Calculated properties

| Compound | Symmetry | System | Method | Result |
|---|---|---|---|---|
| O4 Sb1 Ta1 | C2/c, monoclinic | - | r2SCAN meta-GGA | magnetization M 0.00 μ_B/atom |
| ordered Hf0.5Zr0.5O2 | P-1, triclinic | (-111) surface plane | r2SCAN meta-GGA | ΔE_ads of undissociated H2 at the r²SCAN level -0.14 eV |
| C3 Sc1 Zr3 | Cm, monoclinic | - | r2SCAN+rVV10 | bulk modulus B 163 GPa |
| B1 Se1 | R-3m, rhombohedral | - | vdW-DF-cx | D_calc 4.63 g/cm^3; energy relative to competing phases 13 meV per atom |